Calculated properties

With PBEsol on HSE06 geometries, we obtain for the F$_\text{O}$-V$_\text{Ge}$ associate in rutile germanium oxide (charge -2, spin 1/2, about Cs symmetry, nucleus: Ge with 6 O at 1.75 to 1.98 Å, 4.32 Å from the atom with the most spin) a nuclear quadrupole coupling constant C$_Q$ of ⁷³Ge of 23.8 MHz and a spin density integrated over the atom's Voronoi cell of -0.001 electrons.